First-principles data

gas-phase addition MoO2(acac)2 + Si2H6 → MoO(SiH3O)(SiH3)(acac)2, acac: acetylacetonate by ωB97M-V//ωB97X-D3(BJ) -> quantum tunnelling correction factor at 100 °C from the Eckart model for the highest transition state 1, quantum tunnelling correction factor at 200 °C from the Eckart model for the highest transition state 1, quantum tunnelling correction factor at 300 °C from the Eckart model for the highest transition state 1, quantum tunnelling correction factor at 400 °C from the Eckart model for the highest transition state 1
gaseous Hf(SMe)4, name: tetrakis(methanethiolato)hafnium by G0W0@ωB97X-D3(BJ)//ωB97X-D3(BJ) (remark: not checked against measurements) -> electron binding energy of occupied level 7, numbered downward from the highest with degenerate levels taken together 15.5 eV, electron binding energy of occupied level 8, numbered downward from the highest with degenerate levels taken together 19.9 eV, electron binding energy of occupied level 9, numbered downward from the highest with degenerate levels taken together 24.1 eV
SiClCH2CHCH2* → SiCH2CHCH2* + Cl* reaction on CoSi2(110) by non-spin-polarized r2SCAN+rVV10//rev-vdW-DF2 (remark: the same calculation in rev-vdW-DF2 missed its lab check; these minima needn't be the lowest) -> Ea (forward, from the last local minimum before the TS) 0.344 eV, reverse barrier height measured from the first local minimum past the saddle point 0.630 eV
HfI4···SiHCl reactant complex on the gas-phase insertion pathway to Hf(SiHClI)I3, singlet by PW6B95-D3(BJ)//ωB97X-D3(BJ) (remark: not checked against measurements) -> H_rel (298 K, separated reactants as zero) -89.1 kJ/mol
2H-MoSe2 (#194), point defect Ba_Mo by HSE06 hybrid DFT (remark: this charge state isn't settled) -> shortest Ba–Se separation, defect charge -3 2.88 Å, off-center distance of the Ba dopant, charge state -3 0.04 Å
amorphous In-Ga-O with In:Ga = 2:1, In atom (bonded to 7 O; to 6 O without the defect; 2.60 Å from the defect) at interstitial H (charge -1; as a hydroxyl; nearest metals In at 2.6 Å, In at 2.6 Å, In at 2.6 Å, Ga at 2.8 Å and In at 2.9 Å) by LAK on r2SCAN geometries (remark: such values missed their lab check, which had only other elements; a learned potential made the glass; it may ionize in a larger cell; metals trap two of the electrons, and in HSE06 such forms are almost never as stable as charge +1) -> ¹¹⁵In quadrupolar coupling constant C_Q -148 MHz
hydroxylated (101) surface of α-cristobalite SiO2, 4.9 OH nm⁻², all single silanols, reaction O-GaMe2* + O3 → O-GaMe(OOOMe)* (oxidant's insertion; following O-H* + GaMe3 → O-GaMe2* + CH4; the grafted Ga is bonded to one O and one OH of the surface), 1.63 nm² cell by rev-vdW-DF2//r2SCAN+rVV10 (remark: not checked against measurements; a higher saddle may lie on the way; a lower path may exist; its electronic state is in doubt; one determinant describes ozone poorly; the saddle covers only a later part of the step; the saddle covers only part of the step; the saddle may be that of another motion) -> reverse barrier 2.41 eV
BN (#216), V_B-S_N pair, charge -1, spin 1/2, about C3v symmetry, nucleus: S with 3 B at 1.84 Å, part of the defect and with the most spin by r2SCAN on HSE06 geometries (remark: the isotropic part lacks core polarization) -> isotropic ³³S hyperfine constant 421 MHz, ³³S anisotropic hf interaction constant b (A_parallel = a_iso + 2b) 32.0 MHz
bare W(110), surface W atom (bonded to 10 W, and to Si of the adsorbate; 0.1 Å above the adsorbate-free surface's top heavy atom) beside the adsorbed product of the step SiH3(NiPr2) → SiH3* + NiPr2*, coverage 0.88 per nm² by r2SCAN on r2SCAN+rVV10 geometries (remark: the product may have lower forms) -> ground-state partial charge on W from Bader analysis 0.07 e, q_Bader(W) with the core hole (hole charge included) -0.56 e
O_i near the SiO2/GaN interface, both polar faces of GaN, 3.0 Å into the GaN from interface 1, the Ga face, (0001), of GaN against SiO2, bonded to 4 Ga at charge +2, bonded to 3 Ga + 1 N at charge 0 by TASK (remark: one site in one model; includes a wider rearrangement of the stack; the defect moves or rebonds away from this site; the same calculation in HSE06 missed its lab check) -> ε(+2/+1) − E_VBM, GaN 0.97 eV, ε(+1/0) − E_VBM, GaN 2.13 eV
Zn in place of Al at the 180° domain wall on (10-10) in wurtzite AlN, the zigzag inversion boundary IDB*, charge -1, one defect per 185 Å² of wall, wall moving held flat by r2SCAN on r2SCAN+rVV10 geometries (remark: not checked against measurements; uncorrected for its images' field, which can attract the wall) -> Eb (wall step through the defect, easier direction) 5.639 eV, Eb (wall step through the defect, harder direction) 5.863 eV, maximum cumulative energy rise as the domain wall passes the defect, easier direction 6.108 eV, maximum cumulative energy rise as the domain wall passes the defect, harder direction 6.119 eV
gas-phase protolysis Ti(N(CH3)2)2Cl2 + CH3OH → Ti(N(CH3)2)(CH3O)Cl2 + HN(CH3)2 by ωB97M-V//ωB97X-D3(BJ) -> quantum tunnelling correction factor at 100 °C from the Eckart model for the highest transition state 1, quantum tunnelling correction factor at 200 °C from the Eckart model for the highest transition state 1, quantum tunnelling correction factor at 300 °C from the Eckart model for the highest transition state 1, quantum tunnelling correction factor at 400 °C from the Eckart model for the highest transition state 1
Sb_5/InP(110) (clean surface), lowest heaped or upright form by r2SCAN+rVV10 -> shortest Sb-Sb distance in the cluster 2.85 Å, shortest adsorbate–P(surface) distance 2.51 Å, cluster net charge from Bader analysis 0.39 e, sum of the Hirshfeld spin moments of the cluster atoms 0.1 Bohr magnetons, adhesion energy relative to the free cluster frozen in its supported geometry (positive = bound) 5.48 eV
alpha-Al2O3 (R-3c), F on O's site next to Zr on Al's site, charge -1, spin 1/2, about C1 symmetry, nucleus: O with 3 Al at 1.81 to 1.98 Å and 1 Zr at 2.15 Å, 2.15 Å from the atom with the most spin by PBEsol on HSE06 geometries -> ¹⁷O isotropic hyperfine coupling constant -3.90 MHz, ¹⁷O anisotropic hfi parameter (A∥ − a)/2 -5.88 MHz, CQ(¹⁷O) 2.68 MHz, atomic spin population (Voronoi partitioning) 0.050 electrons
breaking by water, helped by H3PO4, of the Si-Si bond of an edge SiH(OH)-Si on a ten-atom silicon cage capped with H (a (100)-face cluster model of silicon), in aqueous solution, 3 further explicit waters, etchant at 1 mol/L, associative path by PBE0-D3(BJ)/SMD//B3LYP-D4 (remark: this method missed its lab check) -> ΔGRC relative to isolated reactants (T = 25 °C) 3.0 kJ/mol, ΔG for forming the first intermediate, an adduct, from the separate reactants at 25 °C 78.6 kJ/mol, ΔG‡ of TS2 (Si–Si scission, 25 °C) measured from the separated reactants 94.3 kJ/mol, second-intermediate free energy referenced to the free reactants (bond broken, entering group bonded to the centre, 25 °C) 72.6 kJ/mol, ΔG(TS3, 2 H transfers) vs. separated reactants at 25 °C 68.5 kJ/mol, product-complex free energy at 25 °C, referenced to the free reactants -33.5 kJ/mol
oxygen interstitial defect in a-In-Zn-O, In/Zn = 2/1, charge -2, as an oxide ion, with O bonded to Zn at 1.95 Å, Zn at 2.07 Å, In at 2.18 Å, In at 2.19 Å by r2SCAN meta-GGA (remark: a learned potential made the glass) -> highest local vibrational mode frequency of the defect (harmonic, frozen host) 536 cm⁻¹, atoms-in-molecules (AIM) charge on that oxygen atom -1.30 e
heavily tellurium-doped AlN (P63mc, 6.25% of the nitrogen replaced, 3.0×10²¹ dopant atoms/cm³), periodic array of neutral dopants, at the undoped r2SCAN lattice, no spin-orbit coupling by LAK on r2SCAN geometries (remark: not checked against measurements; the structure may be peculiar to so small a cell) -> calculated energy centroid of the third-lowest spin-majority defect band in the gap relative to the valence-band edge 2.23 eV, calculated bottom of the third-lowest majority-spin impurity band in the gap (above the valence band edge) 1.72 eV, calculated top of the third-lowest majority-spin impurity band in the gap (above the valence band edge) 2.47 eV, occupancy of the third-lowest majority-spin impurity band within the band gap 100 %, share on Te of the third-lowest majority-spin impurity band in the gap 2.0 %, share on Te's neighbors of the third-lowest majority-spin impurity band in the gap 37 %
4H-SiC (P63mc) with Tl on 6.25% of the C sites (3.0×10²¹ cm⁻³), periodic array of neutral dopants, site beside 4 Si (hexagonal), at the undoped r2SCAN lattice, site symmetry 3m, no spin-orbit coupling by r2SCAN meta-GGA (remark: not checked against measurements; the structure may be peculiar to so small a cell; another form is close in energy, and other methods may prefer it) -> calculated mean energy of the lowest impurity band in the gap above the valence band edge 0.31 eV, calculated EIB,bottom − EV for the lowest impurity band in the gap -0.13 eV, calculated top of the lowest impurity band in the band gap, measured from the valence band maximum 0.62 eV, lowest gap impurity band occupation 100 %, fraction on Tl of the lowest impurity band in the gap 16 %, share on Tl's neighbours of the lowest impurity band in the gap 30 %
Ru2Si (#62), freestanding nanowire (growth direction [010], diameter 0.61 nm), 9 atoms per repeat, as Ru6Si3 by r2SCAN meta-GGA -> bond deficit of the ideal cut normalised to the bulk bond count (r_cut = 2.94 Å) 41 %, proportion of under-coordinated atoms in the unrelaxed, as-cut geometry 100 %
monoclinic HfO2, point defect Si_i by HSE06 hybrid DFT (remark: a lower state may be missing; the host's gap may be too narrow; this method missed its lab check) -> (0/2-) charge transition level above the VBM 5.11 eV, (0/2-) charge transition level below the CBM 0.61 eV
bare WC(0001), ending in W, ordered monolayer of the thiol C12H26S (R-SH → RS* + ½ H2, R = dodecyl), 4.55 molecules per nm², 1 per cell by rev-vdW-DF2 (remark: this kind of calculation missed its lab check; such changes were mostly too negative) -> ΔΦ -2.27 eV
m-HfO2(001) on a-SiO2, Si atom (bonded to 3 O at 1.54 to 1.58 Å; 2.2 Å from the defect's centre; 4.6 Å into the amorphous SiO2 from the interface) at an O vacancy (charge +2; 4.9 Å into the amorphous SiO2 from the interface) in a stack by HSE06 hybrid DFT (remark: one small model of the interface) -> ground-state IAO charge of Si 1.89 e
amorphous In-Ga-O with In:Ga = 1:1, O atom (bonded to 3 In; 3.76 Å from the defect) at interstitial H (charge -1; as a hydroxyl; nearest metals Ga at 2.3 Å, Ga at 2.6 Å, In at 2.6 Å, Ga at 2.6 Å and In at 2.7 Å) by LAK on r2SCAN geometries (remark: such values missed their lab check; a learned potential made the glass; metals trap two of the electrons, and in HSE06 such forms are almost never as stable as charge +1; includes a lasting rearrangement of the glass) -> nuclear quadrupole coupling constant C_Q of ¹⁷O 4.49 MHz
AbC BcA-stacked SnSSe/SnS2 heterobilayer with SnSSe on top, ordered S-Sn-Se from the bottom, sites lettered from the bottom, anions in capitals, strained to a common lattice by optB86b-vdW (remark: not checked against measurements) -> calculated energy gap 0.63 eV